rev-vdW-DF2 predicts that a bilayer of MoSSe (Se-Mo-S from the bottom) on MoSSe (S-Mo-Se from the bottom) in AbA BcB stacking (at +2% biaxial strain, sites lettered from the bottom, anions in capitals) (remark: not checked against measurements; sensitive to the choice of valence shells) has a distance from the top atomic plane of the lower layer to the bottom atomic plane of the upper layer of 3.173 Å.

r²SCAN+rVV10 gives a bilayer of GaSe-type GaInTe2 (Te-Ga-In-Te from the bottom) in AbbA BaaB stacking (sites lettered from the bottom, anions in capitals) a distance from the top atomic plane of the lower layer to the bottom atomic plane of the upper layer of 3.495 Å, a rigid-layer shear mode frequency of 11.2 cm^-1 and a LB mode frequency (rigid-layer approximation) of 20.6 cm^-1.

rev-vdW-DF2 predicts that a bilayer of GaSe-type GaInSe2 (Se-Ga-In-Se from the bottom) in AbbA BaaB stacking (sites lettered from the bottom, anions in capitals) (remark: not checked against measurements; sensitive to the choice of valence shells) has a distance from the top atomic plane of the lower layer to the bottom atomic plane of the upper layer of 3.156 Å.

rev-vdW-DF2 predicts that a bilayer of BiTeI (I-Bi-Te from the bottom) on BiTeI (Te-Bi-I from the bottom) in AbC AbC stacking (sites lettered from the bottom, anions in capitals) (remark: not checked against measurements; sensitive to the choice of valence shells) has a distance from the top atomic plane of the lower layer to the bottom atomic plane of the upper layer of 3.272 Å.

optB86b-vdW gives the AbC AcB-stacked antiparallel heterobilayer of CdI₂-type ZnBr₂ (top) and ZrS₂ (bottom) (sites lettered from the bottom, anions in capitals, strained to a common lattice) (remark: not checked against measurements; sensitive to the choice of valence shells) a distance from the top atomic plane of the lower layer to the bottom atomic plane of the upper layer of 3.097 Å.

r²SCAN+rVV10 predicts that a bilayer of GaSe-type GaInS2 (S-In-Ga-S from the bottom) on GaSe in AbbA BccB stacking (sites lettered from the bottom, anions in capitals, strained to a common lattice) (remark: not checked against measurements) has a distance from the top atomic plane of the lower layer to the bottom atomic plane of the upper layer of 3.197 Å, a Δφ (electrostatic potential in vacuum, above minus below) of 326.6 mV, a rigid-layer shear mode frequency of 13.5 cm^-1, a LB mode frequency (rigid-layer approximation) of 25.9 cm^-1 and an electron transfer between the layers (positive when the upper layer gains electrons) of 1.60 ×10¹² cm⁻².

optB86b-vdW gives PtSSe (Se-Pt-S from the top) on PtSe₂ in the AbC AbC stacking (sites lettered from the bottom, anions in capitals, strained to a common lattice) (remark: not checked against measurements; sensitive to the choice of valence shells) a distance from the top atomic plane of the lower layer to the bottom atomic plane of the upper layer of 2.456 Å.

rev-vdW-DF2 predicts that the AbbA BaaB-stacked GaSe-type In₂SSe bilayer, upper layer Se-In-In-S and lower layer S-In-In-Se from the bottom (sites lettered from the bottom, anions in capitals) (remark: not checked against measurements; sensitive to the choice of valence shells) has a distance from the top atomic plane of the lower layer to the bottom atomic plane of the upper layer of 3.092 Å.